Computed values

compound  space group  method  formation energy [eV per atom]
Ni$_2$ZnTeO$_6$  R3, No. 146  DFT-r2SCAN  -1.3
Al$_4$SiC$_4$  P6$_3$mc, No. 186  DFT-r2SCAN  -0.1